First-principles data

When Ta2Ni3Ga (space group #194) is calculated with r2SCAN meta-GGA, the ħω_p (intraband, unscreened) is 3.22 eV, the lowest of the three principal unscreened plasma energies is 3.00 eV, the energy of the lowest-lying plasmon is 8.33 eV, the solar absorptance of an opaque sample is 39 %, the light transmittance τ_v of a 10 nm layer is 19 % and the width of the photon-energy range with hyperbolic dispersion is 0.00 eV. When SrNiIn (space group #62) is calculated with r2SCAN meta-GGA, the ħω_p (intraband, unscreened) is 3.37 eV, the lowest of the three principal unscreened plasma energies is 2.56 eV, the energy of the lowest-lying plasmon is 11.57 eV, the plasmonic quality factor −ε_1/ε_2 at 633 nm is 0.16, the solar absorptance of an opaque sample is 40 % and the light transmittance τ_v of a 10 nm layer is 29 %. We ran r2SCAN meta-GGA on Ba2Au3In6 (space group #189) and found that its ħω_p (intraband, unscreened) is 3.46 eV, its lowest of the three principal unscreened plasma energies is 2.98 eV, its energy of the lowest-lying plasmon is 10.31 eV, its plasmonic quality factor −ε_1/ε_2 at 633 nm is 0.27, its solar absorptance of an opaque sample is 37 % and its light transmittance τ_v of a 10 nm layer is 26 %. We ran r2SCAN meta-GGA on PtZnAl (space group #63) and found that its ħω_p (intraband, unscreened) is 7.23 eV, its lowest of the three principal unscreened plasma energies is 6.50 eV, its energy of the lowest-lying plasmon is 18.77 eV, its plasmonic quality factor −ε_1/ε_2 at 633 nm is 0.55, its solar absorptance of an opaque sample is 32 % and its light transmittance τ_v of a 10 nm layer is 41 %.